PbSrNb2O6 [P4/mmm], -2.4% biaxial strain in the (001) plane by GGA-PBE -> computed band gap Eg 0.0 eV
In₂SSe₂ [P3̄m1], -2% equibiaxial strain in (0001) by r²SCAN+D3(BJ) -> computed band gap Eg 0.3 eV
Cd₇S₃Se₂Te₂ [Imm2], +0.5% equibiaxial strain in (010) by GGA-PBE -> computed band gap Eg 0.4 eV
Au₂CdMnCl₆ [R3] by GGA-PBE -> computed band gap Eg 1.2 eV
K3P [P63/mmc], on the lattice of K3As by GGA-PBE (remark: doubtful: the gap is so narrow that the bands may be crossed or inverted) -> computed band gap Eg 0.1 eV
ordered Hg₀.₂₅Zn₀.₇₅S [P3m1] by GGA-PBEsol -> computed band gap Eg 0.7 eV
ordered Hf₀.₇₅Ti₀.₂₅O₂ [Pmmm] by rev-vdW-DF2+U -> computed band gap Eg 2.8 eV
Ga2Al2NAs3 [P-4m2] by GGA-PBEsol -> computed band gap Eg 0.0 eV
WSi [Cmmm] by r²SCAN -> computed band gap Eg 0.0 eV
cubic perovskite NaGeI₃ by HSE06@PBE -> computed band gap Eg 0.6 eV
Sc2MoN2O2 [P-6m2] by HSE -> computed band gap Eg 0.0 eV
Ru₂GaBi [P2₁] by GGA-PBEsol -> computed band gap Eg 0.0 eV